Computed values

According to r2SCAN ΔSCF on r2SCAN+rVV10 geometries, a surface As atom (bonded to 3 Ga, and to Al of the adsorbate; 0.2 Å below the adsorbate-free surface's top heavy atom) beside intact adsorbed AlMe2(OiPr) on bare (110) face of GaAs (coverage 0.74 per nm²) (remark: its lab check passed, but had no case like this) has a core-level As 3d5/2 binding-energy shift (relative to the substrate's own line) of 0.12 eV, an initial-state part of the As 3d5/2 shift (relative to the substrate's own line) of -0.04 eV and a final-state (screening) part of the As 3d5/2 shift (relative to the substrate's own line) of 0.16 eV.